[LDA] HfZr2TiO8 (space group P-42m): alloy formation enthalpy from the P-43m parent compounds Zr3TiO8 and Hf3TiO8 = 0.081 meV atom⁻¹
[r²SCAN+rVV10] orthorhombic PdS2 (space group Pbca), free-standing 2D crystal, 2 layers: valence band maximum below the vacuum level = 5.34 eV
[PBE] Zr2CSe (space group R-3m), neutral N interstitial, 28-atom cell: electronic density of states near the Fermi level (within about 0.4 eV) = 0.310 states/eV per atom
[PBE] TaW2 (space group Fmmm), W_Ta^0 center, under -1.2% of biaxial strain in the (001) plane ({110} on the underlying cubic axes), 36-atom cell, Ta-rich: defect formation energy = -0.05 eV
[PBEsol] ordered In0.6Al0.4P (space group R3m): lowest ω_opt(Γ) (< 0 if imaginary) = 40.40 1/cm
[PBEsol] ordered Ge0.5Si0.5S2 (space group I-4): calculated bandgap = 2.26 eV
[PBE] Li2AgCd (space group F-43m), (110) surface, 6.9 Å film: calculated bandgap = 0.00 eV
[MACE-MPA-0+D3(BJ) (machine-learned potential)] Hf2SnGeO8 (space group Pm): Debye characteristic temperature from elastic data = 346.7 K
[PBEsol] ZrO2 (space group P4_2/nmc), (100) surface, 10.8 Å film: valence band maximum below the vacuum level = 5.80 eV
[LDA] KBa3Ru2O9 (space group P6_3/mmc), O_i^0 center, 30-atom cell, from the pure elements (remark: doubtful: it includes the strain energy of another functional's geometry): defect formation energy = -0.56 eV
[r2SCAN] hcp In (space group P6_3/mmc), Sn_In center, 1 in 36: electronic density of states near the Fermi level (within about 0.4 eV) = 0.436 states/eV per atom
[HSE06] GeTe (space group Ibam), free-standing 2D crystal, 2 layers (remark: doubtful: the step to a band edge, which was taken from another method's bands, may not hold here): calculated E_g^dir = 0.708 eV
[PBE] W4GaS8 (space group F-43m), (001) surface, 14.7 Å film: surface energy = 0.39 J/m^2
[r2SCAN] Sr4Se3S (space group Pm-3m), neutral S-on-Se antisite, 32-atom cell, from the pure elements: defect formation energy = -0.17 eV
[r2SCAN] YTiGe (space group P4/nmm), (100) surface, 8.0 Å film: electronic density of states near the Fermi level (within about 0.2 eV) = 1.241 states/eV per atom
[PET-OMAD-S (machine-learned potential)] Cd6S3Se2Te (space group Cm), neutral S-on-Se antisite (site 2 of 2), 36-atom cell, from the pure elements: defect formation energy = -0.12 eV
[PBE+D3(BJ)] CaNiPI (space group R3m), free-standing 2D crystal, 1 layer: formation energy from the elements = -0.75 eV atom⁻¹
[revPBE] InSb-I, (110) surface, 11.5 Å film (remark: doubtful: it includes the strain energy of another functional's geometry): surface energy = 0.32 J/m^2
[r2SCAN] MgAl (space group Pmma): average volume per atom = 18.8 A^3/atom
[LDA] ordered LiCl0.6Br0.4 (space group R-3m), S_Br center, 1 in 8 (remark: doubtful: the moment doesn't fit the electron count, so bands are partly filled on this k-mesh): net spin magnetic moment per cell = 0.778 μB, largest single-site spin moment (m_max) = 0.291 μB
[PBE] PbGe3 (space group P-4m2), V_Ge^0 center (next to 2 Ge and 2 Pb), 32-atom cell: electronic density of states near the Fermi level (within about 0.4 eV) = 0.321 states/eV per atom
[PBEsol] TiSiC2 (space group R3m), O_i^0 center, 28-atom cell: maximum host-atom displacement = 0.507 Å
[SevenNet-0+D3(BJ) (machine-learned potential)] Rb3PtO2 (space group P42/mnm): G_H = 9.00 GPa, E_VRH = 24.28 GPa, elastic stiffness constant C11 = 43.92 GPa, elastic stiffness constant C12 = 33.41 GPa, elastic stiffness constant C13 = 14.43 GPa, elastic stiffness constant C33 = 37.12 GPa
[PBEsol] Al6Te2SSe3, Sb substituting for Se (site 2 of 2) in a sheet, 1 in 9: net spin magnetic moment per cell = 1 μB, largest single-site spin moment (m_max) = 0.190 μB
[r2SCAN] C14 HfAl2 (space group P6_3/mmc), Al_Hf^0 center, 36-atom cell: mean outward relaxation of the nearest neighbours around the defect = 0.006 Å, maximum host-atom displacement = 0.086 Å
[PBE] half-Heusler MgPtSb, (110) surface, 6.7 Å film: mean nearest-neighbour distance = 2.677 Å, extent of the slab's atomic coordinates along the surface normal = 4.667 Å, minimum distance between any two atoms = 2.610 Å
[RPBE] Co3S4 (space group Fd-3m): electronic density of states near the Fermi level (within about 0.4 eV) = 0.669 states/eV per atom
[r²SCAN+D3(BJ)] Bi2Sb4Se6Te3 (space group C2/m): reciprocal of the direction-averaged inverse hole effective mass = 0.123 m₀
[PBE] NbVAsP (space group Imm2), (100) surface, 5.0 Å film: surface energy = 2.24 J/m^2
[PBE] ScInAl2N4 (space group I-4), Sn_In center, 1 in 4: calculated maximum bandgap in the neighbourhood of the Fermi energy = 2.116 eV, calculated highest occupied to lowest unoccupied eigenvalue gap = 0.000 eV
[PBE] H2InCrO4 (space group Pm), Hg_In center, 1 in 4: energy of substitution = 3.47 eV
[PBE] ordered Na1.5Li1.5Bi (space group P-6m2): bulk modulus B_0 = 21 GPa